Computed values

Q: What does HSE06 ΔSCF on r²SCAN+rVV10 geometries give for a C atom (in C5H5; bonded to H and 2 C, and to Si of the surface) of reacted MgCp2 (split into C5H5Mg (on O) and C5H5 (on Si)) on dried a-SiO2 slab with a free OH coverage of 1.4 nm⁻² and strained Si exposed at the surface (0.69 nm⁻² coverage) (remark: not checked against measurements; one small patch, and a learned potential made the glass; the surface is metastable, as it has a lower form; other products may be lower)?
A: The C 1s binding energy minus that of C bonded to H, 2 C and Mg in gaseous MgCp2 is 0.38 eV.